crystal & space group & system & theory & remark & result \\
\hline
orthorhombic HfO$_{2}$ & #29 & La–La complex (La$_\text{Hf}$–La$_\text{Hf}$), lowest-energy configuration for each charge state & r²SCAN & not checked against measurements & relaxation volume of the defect with charge 0 27.1 Å³; formation energy sensitivity to equibiaxial tensile strain in the (001) plane for the defect with charge 0, ∂E$_{form}$/∂ε -497 meV/%; dE_f/dε (uniaxial stress ∥ [100], tensile ε > 0, q = 0) -142 meV/% \\
MgO & - & Li–B complex (Li$_\text{Mg}$–B$_\text{Mg}$), lowest-energy configuration for each charge state & DD-r2SCAN & not checked against measurements & relaxation volume in charge state -1 with the Fermi level at the valence band maximum 0.9 Å³; relaxation volume for q = -1, E$_{F}$ at the CBM -9.4 Å³ \\
rhombohedral AlLaO$_{3}$ & #167 & Sr–Hf complex (Sr$_\text{La}$–Hf$_\text{Al}$), lowest-energy configuration for each charge state & DD-r2SCAN & rough, as the host's stress is far from linear; not checked against measurements & relaxation volume of the defect with charge 0 15.4 Å³; formation energy sensitivity to equibiaxial tensile strain in the (001) plane for the defect with charge 0, ∂E$_{form}$/∂ε -323 meV/%; strain sensitivity of the defect formation energy under [100] uniaxial tensile stress, signed minimum over orientations (q = 0) -84 meV/%; dE_f/dε for uniaxial stress ∥ [100] (ε > 0 in tension, q = 0, max. over orientations) -66 meV/% \\
4H-SiC & P63mc & B on Si's site next to Sc on Si's site, in its lowest form at each charge & r²SCAN & not checked against measurements & relaxation volume in charge state -1 with the Fermi level at the valence band maximum 2.5 Å³; relaxation volume for q = -1, E$_{F}$ at the CBM 2.1 Å³; slope of defect formation energy vs. (001) biaxial tensile strain, charge state -1, Fermi level at VBM -98 meV/%; rate of change of the formation energy with uniaxial-stress tensile strain along [100], q = -1, Fermi energy at the valence band edge, lowest value over orientations -41 meV/%; strain coefficient of the formation energy (tension positive) for uniaxial loading along [100] with free lateral relaxation, most positive over orientations, charge -1, Fermi level at E$_{V}$ -35 meV/% \\
C-type Sc$_{2}$O$_{3}$ & - & H–N complex (H$_\text{i}$–N$_\text{O}$), lowest-energy configuration for each charge state & r²SCAN & the pair may not be bound; not checked against measurements & relaxation volume in charge state +3 with the Fermi level at the valence band maximum 9.9 Å³; relaxation volume for q = +3, E$_{F}$ at the CBM 13.8 Å³ \\
cubic Au & #225 & Al solute atom at an Au lattice site, coherent TB on (111), & r2SCAN (VASP) & - & relaxation volume far from the fault -2.8 Å³ \\
HfZrO4 & Pc & La on Zr's site next to Y on Zr's site, an ordered alloy, in its lowest form at each charge & HSE & not checked against measurements & relaxation volume of the defect with charge 0 19.7 Å³; formation energy sensitivity to equibiaxial tensile strain in the (001) plane for the defect with charge 0, ∂E$_{form}$/∂ε -322 meV/%; dE_f/dε (uniaxial stress ∥ [100], tensile ε > 0, q = 0) -13 meV/% \\
zinc-blende GaAs & F-43m & interstitial Mo, in its lowest form at each charge & DD-r2SCAN & - & relaxation volume of the defect with charge 0 7.6 Å³; formation energy sensitivity to equibiaxial tensile strain in the (001) plane for the defect with charge 0, ∂E$_{form}$/∂ε -41 meV/%; dE_f/dε (uniaxial stress ∥ [110], tensile ε > 0, q = 0) -20 meV/% \\